zinc-blende boron phosphide by PBEsol on HSE06 bands + spin-orbit coupling -> electron mobility at 300 K (mean over directions) 1406 cm²/(V s), hole mobility at 300 K (mean over directions) 1009 cm²/(V s) [experiment: electron mobility = 40 cm²/(V s) (300 K), hole mobility = 500 cm²/(V s) (300 K, drift mobility, purest material)]